Simulation summary

With TM, we obtain for TaMo2N3 (space group P-31m) a density of states N(E) averaged over approximately E_F ± 0.4 eV of 0.421 states/eV per atom.

Calculations on TaTi2Sn2Se10 (space group P3m1) with HSE06+D3(BJ) yield a density of states N(E) averaged over approximately E_F ± 0.4 eV of 0.218 states/eV per atom.

With LDA (VWN), we obtain for Pd6AgAl2 (space group Fmmm) a density of states N(E) averaged over approximately E_F ± 0.4 eV of 0.376 states/eV per atom.

Calculations on a neutral H interstitial in ZrCuGaGe (space group P4/nmm) (32-atom cell) with optPBE-vdW yield a density of states N(E) averaged over approximately E_F ± 0.4 eV of 0.457 states/eV per atom.